DFT results

compound  case  theory  remark  result
InP (F-43m) with C on 6.25% of the In sites (1.2×10²¹ cm⁻³)  periodic array of neutral dopants, at the undoped r2SCAN+rVV10 lattice, site symmetry 3m, no spin-orbit coupling  DFT (r2SCAN)  not checked against measurements; another form is close in energy, and other methods may prefer it  shift on doping of the fourth-lowest level into which the conduction band edge splits (majority spin) 1.017 eV; spectral weight of the fourth-lowest level into which the conduction band edge splits (majority spin) 22 %
2H-WS₂ (P63/mmc) with 6.25% of the S atoms replaced by Cl (2.3×10²¹ cm⁻³)  periodically doped bulk layered solid, neutral dopants, cell held at the pristine r2SCAN+rVV10 size and shape, no spin-orbit interaction  HSE06 on r²SCAN+rVV10 geometries  not checked against measurements  shift on doping of the fourth-lowest level into which the conduction band edge splits 0.073 eV; spectral weight of the fourth-lowest level into which the conduction band edge splits 8 %